DFT results

Compound; Space group; Case; Theory; Remark; Result; experimental value
Cd₆ZnTe₇; R3m; -; DFT (PBEsol); -; hole conductivity effective mass (directional harmonic mean) 0.146 m_e; -
chalcopyrite CuAlS₂; I4̄2d; (110) biaxial strain, ε = -2%; hybrid DFT (HSE06); -; "onset of the high-absorption region (α ≥ 10/μm) 4.206 eV; reflectivity at 589 nm 17.93 %; real part of the complex refractive index at 589 nm 2.469; extinction coefficient at 589 nm 0.000; real part of the complex refractive index at 193 nm 2.332; extinction coefficient at 193 nm 1.179"; unstrained CuAlS2 (chalcopyrite, I-42d): refractive index 2.4
HgF; I4/mmm; at a pressure of 0.5 GPa; rev-vdW-DF2; without LO-TO splitting; highest phonon wavenumber at q = 0 (without LO–TO splitting) 331 cm⁻¹; -
MnPd8; I4/mmm; -1.5% biaxial strain in the (110) plane, other dimensions held; hybrid DFT (HSE06); -; calculated VBM–CBM gap 0.00 eV; -
CaPdSn₄; Cmcm; -; DFT (PBEsol); -; density of states within about 0.4 eV of the Fermi energy 0.450 states/eV per atom; -
LuSbO₃; R3m; -; TASK; -; electron effective mass 0.75 m_e; -
Fe₆GaTl; P4/mmm; -; optB86b-vdW; -; "density of states within about 0.2 eV of the Fermi energy 0.475 states/eV per atom; spin polarization near E_F -55.14 %; maximum spin magnetic moment on a single atom 2.448 Bohr magnetons"; -
In₆BP₂Sb₅; R3m; -; vdW-DF2; -; density of states within about 0.4 eV of the Fermi energy 0.119 states/eV per atom; -
Nb6Cu7; R-3m; on the lattice of Nb6Pt7; hybrid DFT (HSE06); -; net magnetic moment μ 0.23 μB per atom; -
Mg₂La₃LuO₈; Amm2; -; hybrid DFT (HSE06); -; calculated smallest direct gap 4.230 eV; -
Rh₃Li₂; R3̄m; at the lattice parameters of Rh₃Ni₂; optPBE-vdW; -; density of states within about 0.2 eV of the Fermi energy 0.827 states/eV per atom; -
Hf₇Mo; P4/mmm; -; DFT (r2SCAN); -; density of states within about 0.2 eV of the Fermi energy 1.540 states/eV per atom; -